Computed values

1. double perovskite NbYBa2O6, neutral Ba monovacancy, simulation box of 30 atoms: GGA-PBE (remark: doubtful: the moment doesn't fit the electron count, so bands are partly filled on this k-mesh) net spin magnetic moment per cell 1.555 μ_B, maximum local spin moment 0.184 μ_B
2. ZrHfCN [R3m], (11-20) slab, 4.9 Å thick layer: GGA-PBEsol average nearest-neighbor distance ⟨dNN⟩ 2.185 Å, film thickness measured between the outermost atomic centers 3.296 Å, shortest interatomic distance 2.141 Å
3. CuInTe2 [C2/m], (010) surface, 8.3 Å film: GGA-PBE density of states within about 0.2 eV of the Fermi energy 0.527 states/eV per atom
4. ordered LiTa0.5Nb0.5O3 [R3], neutral Nb monovacancy, simulation box of 40 atoms: GGA-PBE average outward breathing displacement of the defect's nearest neighbours 0.285 Å, largest displacement magnitude among host-lattice atoms 0.801 Å